First-principles data

Within r²SCAN ΔSCF on r²SCAN+rVV10 geometries, a surface Al atom (bonded to 3 N and 2 F; 1.7 Å below the adsorbate-free surface's top heavy atom) beside reacted SiCl4 (split into Cl3Si (on F) and Cl (on Al)) on F/AlN(0001) at θ = 0.75 F per surface Al (at a coverage of 1.00/nm²) (remark: its lab check passed, but had no case like this; the slab has an unscreened polarization field; other products may be lower) is found to have a final-state component of the Al 2p3/2 CLS (referenced to the substrate line) of 0.29 eV.